crystal & symmetry & theory & cell volume per atom [Å³/atom] \\
\hline
ordered Mg0.5Cd0.5S & Cm, #8 & mBEEF & 24.1 \\